First-principles data

Calculations on BaLaPt (P4/nmm) with PET-MAD-S 1.6 (machine-learned potential) yield an elastic tensor component C44 of 5.63 GPa and a Poisson's ratio (Hill) of 0.383. With MACE-MPA-0 (machine-learned potential), we obtain for CoGe₃Mn₃Mo (P6₃22) an elastic tensor component C44 of 44.84 GPa, a Poisson's ratio (Hill) of 0.304, a speed of sound (longitudinal, polycrystalline) of 4.988 km/s, a polycrystalline transverse sound velocity of 2.646 km/s and a Debye temperature from elastic constants of 362.4 K. With PBEsol+D3(BJ), we obtain for BiKLiTl (R3m) (remark: doubtful: it relaxed to a cell whose proportions differ from the given one's by over 8%) an elastic tensor component C44 of 13.16 GPa, a Poisson's ratio (Hill) of 0.304, a speed of sound (longitudinal, polycrystalline) of 2.323 km/s, a polycrystalline transverse sound velocity of 1.234 km/s and a Debye temperature from elastic constants of 132.3 K. Calculations on In₂IrMg₄Ni (P6̄m2) with MACE-MPA-0 (machine-learned potential) yield an elastic tensor component C44 of 27.91 GPa, a Poisson's ratio (Hill) of 0.320, a speed of sound (longitudinal, polycrystalline) of 4.115 km/s, a polycrystalline transverse sound velocity of 2.119 km/s and a Debye temperature from elastic constants of 262.7 K.